Computed values

| compound | functional | ΔH_diss(298 K) of the bond [kJ mol⁻¹] | reaction entropy change at 298 K, 1 bar [J/(mol K)] |
|---|---|---|---|
| gas-phase reaction SnH3(NEtMe) → SnH2(NEtMe) + H | PBE0-D3(BJ) | 280.8 | 114 |